DFT results

According to HSE06@PBE, a neutral Sn vacancy in PbAl2SnO6 (R3) (40-atom cell) (remark: doubtful) has a calculated maximum gap around the Fermi energy of 0.971 eV.
At the PBE level, GaAlSbAs (I212121) shows a formation energy from the elements of -0.3 eV per atom.